[HSE06 hybrid DFT] trigonal Cs24InO48Pr8Sb15 in P3m1 (remark: 4f levels left out): calculated bandgap energy = 3.37 eV
[r2SCAN+rVV10] Ag2BeSnTe4 in I-4: calculated bandgap energy = 0.67 eV